Simulation summary

formula; space group; case; theory; remark; result
Ge4Se3Te; P2_1/m; isolated sheet, 2 layers; HSE12s; -; calculated smallest direct gap 1.472 eV
KPF6; R-3; (11-20) surface, 11.0 Å film; HSE06; doubtful; electron affinity 1.27 eV
Zn2CdMg3O6; P-4m2; Cu_Mg defect (site 2 of 2), 1 in 12; r²SCAN; -; "lattice constant a 3.299 Å; lattice constant c 13.74 Å; mean distance from the doped site to its 4 nearest neighbours 1.985 Å; change in volume per atom -0.206 %"
Al4Np; Imma; In_Al defect (11-fold site), 12.5% In; PBEsol; not the ground state; "lattice constant a 4.452 Å; lattice constant b 6.088 Å; lattice constant c 13.99 Å; mean distance from the doped site to its 11 nearest neighbours 2.964 Å; change in volume per atom 4.082 %"
InZr3; -; (0001) thin film, about 10 Å thick, with Pb for the outermost In; r²SCAN; -; work function 4.11 eV
SrIn4Ga3; P4/mmm; neutral H interstitial, 32-atom cell, from the pure elements; BEEF-vdW; doubtful: it includes the strain energy of another functional's geometry; formation energy 1.00 eV
Mo2SSe2Te; -; isolated sheet; PBEsol; doubtful; ionization energy 4.97 eV
RuCs2Cl4Br2; I4/mmm; -; r²SCAN; -; largest spin moment on one atom 1.435 μB